According to DFT-PBE, the (010) surface of TiVSi4 (space group Amm2) (5.2 Å film) has a surface energy of 1.89 J/m².
According to DFT-r2SCAN, the (110) surface of YPtBi (space group F-43m) (11.9 Å film) has a surface energy of 1.11 J/m².
According to LDA (VWN), TiTaRu2(110) (space group P4/mmm) (4.4 Å film) (remark: doubtful: it includes the strain energy of another functional's geometry) has a surface energy of 2.56 J/m².
According to EAM (force field), Ta2MoCo9(0001) (space group R-3m) (18.4 Å film) has a surface energy of 2.19 J/m².